First-principles data

With r²SCAN, we obtain for glassy (Ta2O5)0.65(Ga2O3)0.35 (remark: a learned potential made the glass) a low-frequency dielectric constant of 13.483.
With r²SCAN, we obtain for glassy (SiO2)0.648(MgO)0.235(P2O5)0.117 (remark: a learned potential made the glass) a low-frequency dielectric constant of 4.858.
Calculations on glassy Ge9Se80S11 (at.%) with r²SCAN (remark: a learned potential made the glass) yield a low-frequency dielectric constant of 7.977.
Calculations on glassy Hf0.81Mg0.19O0.924N0.591 with r²SCAN (remark: a learned potential made the glass) yield a low-frequency dielectric constant of 22.897.
Calculations on glassy (HfO2)0.579(ZrO2)0.211(TiO2)0.158(Al2O3)0.053 with r²SCAN (remark: a learned potential made the glass) yield a low-frequency dielectric constant of 18.814.
With r²SCAN, we obtain for glassy Hf0.38Al0.34Si0.28O1.519N0.207 (remark: a learned potential made the glass) a low-frequency dielectric constant of 11.540.
Calculations on amorphous Hf69Sr20Zr11 oxynitride with 17% N with r²SCAN (remark: a learned potential made the glass) yield a low-frequency dielectric constant of 19.484.
With r²SCAN, we obtain for glassy In2O3–SnO2 (78.6 mol% In2O3, 21.4 mol% SnO2) (remark: a learned potential made the glass) a low-frequency dielectric constant of 16.013.
Calculations on glassy (In2O3)0.487(Ga2O3)0.252(HfO2)0.261 with r²SCAN (remark: a learned potential made the glass) yield a low-frequency dielectric constant of 16.782.
Calculations on glassy Ge28Si10Se62 (at.%) with r²SCAN (remark: a learned potential made the glass) yield a low-frequency dielectric constant of 10.832.
Calculations on glassy (SiO2)0.652(ZnO)0.243(Al2O3)0.105 with r²SCAN (remark: a learned potential made the glass) yield a low-frequency dielectric constant of 5.741.
With r²SCAN, we obtain for glassy (HfO2)0.67(SrO)0.24(ZrO2)0.09 (remark: a learned potential made the glass) a low-frequency dielectric constant of 16.459.
Calculations on glassy As25Te49Se26 (at.%) with r2SCAN+rVV10 (remark: a learned potential made the glass) yield an ε_s of 28.2.
Calculations on glassy (Al2O3)0.471(B2O3)0.182(GeO2)0.264(TiO2)0.083 with r²SCAN (remark: a learned potential made the glass) yield a low-frequency dielectric constant of 7.753.
Calculations on amorphous Si67Al21Ge12 oxide with r²SCAN (remark: a learned potential made the glass) yield a low-frequency dielectric constant of 4.554.
With r²SCAN, we obtain for glassy (HfO2)0.729(Al2O3)0.105(TiO2)0.166 (remark: a learned potential made the glass) a low-frequency dielectric constant of 18.778.
Calculations on glassy (SiO2)0.718(Na2O)0.179(B2O3)0.103 with r²SCAN (remark: a learned potential made the glass) yield a low-frequency dielectric constant of 5.029.
Calculations on glassy (ZnO)0.433(SnO2)0.398(Ga2O3)0.17 with r²SCAN (remark: a learned potential made the glass) yield a low-frequency dielectric constant of 13.434.
With r²SCAN, we obtain for glassy Si57H35C8 (ρ = 2.213 g/cm³) (remark: a learned potential made the glass) a low-frequency dielectric constant of 13.757.
With r²SCAN, we obtain for glassy (HfO2)0.313(Al2O3)0.117(ZrO2)0.235(TeO2)0.335 (remark: a learned potential made the glass) a low-frequency dielectric constant of 16.278.
With r²SCAN, we obtain for amorphous Si51La34B15 oxide (remark: a learned potential made the glass) a low-frequency dielectric constant of 11.077.
With r²SCAN, we obtain for glassy (ZrO2)0.857(Al2O3)0.103(Ta2O5)0.04 (remark: a learned potential made the glass) a low-frequency dielectric constant of 22.170.
Calculations on glassy Si0.63Al0.37O0.851N0.642 with r²SCAN (remark: a learned potential made the glass) yield a low-frequency dielectric constant of 7.431.
Calculations on glassy In2O3–Ga2O3–SnO2 (55.7 mol% In2O3, 18.3 mol% Ga2O3, 26.1 mol% SnO2) with r²SCAN (remark: a learned potential made the glass) yield a low-frequency dielectric constant of 14.323.
With r²SCAN, we obtain for amorphous Ta67Hf18Si15 oxide (remark: a learned potential made the glass) a low-frequency dielectric constant of 15.731.
With r²SCAN, we obtain for Si–Y–B–O glass (20.1 at.% Si, 11.2 at.% Y, 4.7 at.% B and 64 at.% O) (remark: a learned potential made the glass) a low-frequency dielectric constant of 7.547.
Calculations on glassy (TiO2)0.69(Sc2O3)0.149(SiO2)0.161 with r²SCAN (remark: a learned potential made the glass) yield a low-frequency dielectric constant of 19.541.
Calculations on glassy Ga6Ge14As18Se62 (at.%) with r²SCAN (remark: a learned potential made the glass) yield a low-frequency dielectric constant of 10.004.
With r²SCAN, we obtain for glassy (Ta2O5)0.905(HfO2)0.095 (remark: a learned potential made the glass) a low-frequency dielectric constant of 20.441.
Calculations on glassy (HfO2)0.895(Y2O3)0.105 with r²SCAN (remark: a learned potential made the glass) yield a low-frequency dielectric constant of 18.820.
With r²SCAN, we obtain for amorphous Ta55La25Ti20 oxide (remark: a learned potential made the glass) a low-frequency dielectric constant of 20.215.
Calculations on glassy As49Te30Se21 (at.%) with r²SCAN (remark: a learned potential made the glass) yield a low-frequency dielectric constant of 15.870.